With BEEF-vdW on rev-vdW-DF2 geometries, we obtain for an ordered monolayer of the thiol C12H10S (R-SH → RS* + H*, R = biphenyl-4-yl, H* on a surface anion) on clean monoclinic HfO₂(1̄11) (4.58 × 10¹⁴ molecules/cm², 2 per cell) (remark: this kind of calculation missed its lab check; such changes were mostly too negative; protons moved, so the layer isn't quite the equation's product) a coating-induced work function change Δφ from the vacuum level shift under flat-band conditions of -1.06 eV.